At the hybrid DFT (HSE06) level, a Ge atom occupying a Si lattice site (Ge_Si) (site 6 of 7) in orthorhombic SnSi5 (space group Fmm2, orthorhombic) (1/30 substitution) (remark: doubtful) shows a theoretical HOMO-LUMO gap of 0.716 eV.
According to WC, trigonal Hg2Zn4Se5Te (space group P3m1, trigonal) has a theoretical HOMO-LUMO gap of 0.000 eV.
At the DFT (LDA) level, a Sn atom occupying an As lattice site (Sn_As) (site 2 of 2) in orthorhombic ordered InP0.25As0.75 (space group Amm2, orthorhombic) (8.33% Sn doping) shows a theoretical HOMO-LUMO gap of 0.000 eV.
At the PBE+D3(BJ) level, As substituting for Se in HfSe2 (space group P-3m1) (under -0.5% of biaxial strain in the (0001) plane, 1 in 18) shows a theoretical HOMO-LUMO gap of 0.000 eV.
At the PW91 level, a neutral Pd interstitial in PdSeS (space group Pca21) (24-atom cell) shows a theoretical HOMO-LUMO gap of 0.000 eV.
According to WC, tetragonal ordered Sn0.125Si0.875 (space group P-4m2, tetragonal) has a theoretical HOMO-LUMO gap of 0.199 eV.
According to PBE+D3, InGa5PAs5 (space group P3m1) has a theoretical HOMO-LUMO gap of 0.153 eV.
According to DFT-PBEsol, a neutral Pb vacancy (V_Pb) (site 2 of 3) in trigonal PbSiC2 (space group P3m1, trigonal) (36-site supercell) (remark: doubtful: the moment doesn't fit the electron count, so bands are partly filled on this k-mesh) has a theoretical HOMO-LUMO gap of 0.000 eV.
According to PBEsol+D3(BJ), a neutral As vacancy (V_As) (site 5 of 5) in trigonal Ga6PAs5 (space group P3m1, trigonal) (36-site supercell) has a theoretical HOMO-LUMO gap of 0.000 eV.
At the rev-vdW-DF2 level, trigonal Sn4GeS5Se5 (space group P3m1, trigonal) shows a theoretical HOMO-LUMO gap of 0.190 eV.
At the mBJ level, a neutral Ge vacancy (V_Ge) in tetragonal germanium(IV) oxide (24-site supercell) shows a theoretical HOMO-LUMO gap of 0.000 eV.
According to r2SCAN0, a neutral Sn vacancy (site 2 of 2) in Sn2GeSi3N8 (space group Pm) (28-atom cell) has a theoretical HOMO-LUMO gap of 2.880 eV, a net spin magnetic moment per cell of 4 Bohr magnetons and a maximum site-projected spin moment of 0.627 Bohr magnetons.
According to HSE06@PBE, a N atom occupying an O lattice site (N_O) (site 2 of 5) in monoclinic ordered Ge0.5Si0.5O2 (space group C2, monoclinic) (1/24 substitution) has a theoretical HOMO-LUMO gap of 3.228 eV, a net spin magnetic moment per cell of 1 Bohr magnetons and a maximum site-projected spin moment of 0.311 Bohr magnetons.
At the optB88-vdW level, neutral Ti on the Sn site (Ti_Sn) (next to 6 S) in trigonal TiSnS3Se (space group P3m1, trigonal) (36-site supercell) shows a theoretical HOMO-LUMO gap of 0.000 eV.
At the PW91 level, monoclinic Sc9Al6C2N13 (space group Cm, monoclinic) (pair in the close arrangement) shows a theoretical HOMO-LUMO gap of 0.105 eV.
According to PBE+D3(BJ), tetragonal Ga2NAs (space group P-4m2, tetragonal) has a theoretical HOMO-LUMO gap of 0.000 eV.
According to DFT (LDA), a neutral Cu interstitial in HfSn2Se6 (space group C2/m) (27-atom cell) has a theoretical HOMO-LUMO gap of 0.000 eV.
At the DFT-PBE level, Mg substituting for Ga in β-GaAlO3 (space group C2/m) (16.7% Mg) shows a theoretical HOMO-LUMO gap of 0.000 eV.
At the hybrid DFT (HSE06) level, an As atom occupying a P lattice site (As_P) (site 3 of 4) in triclinic ordered Ta0.5Nb0.5P (space group P1, triclinic) (1/12 substitution) shows a theoretical HOMO-LUMO gap of 0.086 eV.
At the hybrid DFT (HSE06) level, hexagonal NaNbSe2 (space group P6_3/mmc, hexagonal) (biaxially strained by +1.2% in the (0001) plane) shows a theoretical HOMO-LUMO gap of 0.962 eV.
According to DFT-PBE, a neutral Si vacancy (V_Si) (site 8 of 8) in rhombohedral ordered Sn0.1Ge0.1Si0.8 (space group R3m, rhombohedral) (30-site supercell) has a theoretical HOMO-LUMO gap of 0.000 eV.
According to hybrid DFT (HSE06), a neutral native Si interstitial (Si_i) in monoclinic ordered Si0.5Ge0.375Sn0.125 (space group Pm, monoclinic) (32-atom supercell, +0.75% in-plane biaxial strain, (100)-oriented in the ordered crystal's frame) has a theoretical HOMO-LUMO gap of 0.000 eV.
At the DFT (LDA) level, monoclinic ordered Sb2Se1.5Te1.5 (space group C2/m, monoclinic) shows a theoretical HOMO-LUMO gap of 0.067 eV.
According to B3LYP, P substituting for S (6-fold site) in CsFeS2 (space group Imm2) (1 in 16) has a theoretical HOMO-LUMO gap of 1.074 eV, a net spin magnetic moment per cell of 1 Bohr magnetons and a maximum site-projected spin moment of 3.436 Bohr magnetons.
At the DFT-PBEsol level, a P atom occupying an O lattice site (P_O) (site 2 of 6) in β-bismuth tetratitanate (4.55% P doping) shows a theoretical HOMO-LUMO gap of 0.394 eV.
According to optB88-vdW, Si substituting for N (site 7 of 8) in YSc5In2N8 (space group R3m) (1 in 24) (remark: doubtful: the moment doesn't fit the electron count, so bands are partly filled on this k-mesh) has a theoretical HOMO-LUMO gap of 0.000 eV.
According to r2SCAN0, a Mo atom occupying a Ta lattice site (Mo_Ta) in rhombohedral Li2TaSbO6 (space group R3, rhombohedral) (1/4 substitution) has a theoretical HOMO-LUMO gap of 0.000 eV, a net spin magnetic moment per cell of 1 Bohr magnetons and a maximum site-projected spin moment of 0.872 Bohr magnetons.
At the DFT (r2SCAN) level, a Hg atom occupying an In lattice site (Hg_In) (site 3 of 4) in tetragonal ordered In0.875Al0.125N (space group P-42m, tetragonal) (14.3% Hg doping) shows a theoretical HOMO-LUMO gap of 0.000 eV.
At the DFT-PBEsol level, neutral Te on the Mo site (Te_Mo) (site 4 of 4) in trigonal ordered MoSe1.75Te0.25 (space group P3m1, trigonal) (48-site supercell) shows a theoretical HOMO-LUMO gap of 0.000 eV.
According to rVV10, a neutral C vacancy (V_C) (site 2 of 3) in hexagonal tin monocarbide (space group P6_3mc, hexagonal) (36-site supercell) has a theoretical HOMO-LUMO gap of 0.000 eV.
According to DFT-PBEsol, an As atom occupying a Ge lattice site (As_Ge) (site 1 of 2) in trigonal Si3Ge2Sn (space group P3m1, trigonal) (25% As doping) has a theoretical HOMO-LUMO gap of 0.000 eV.
At the PBE+D3(BJ) level, a Pb atom occupying a Ga lattice site (Pb_Ga) in hexagonal ordered In0.5Ga0.5Te (space group P-6m2, hexagonal) (1/8 substitution) (remark: doubtful: the moment doesn't fit the electron count, so bands are partly filled on this k-mesh) shows a theoretical HOMO-LUMO gap of 0.000 eV.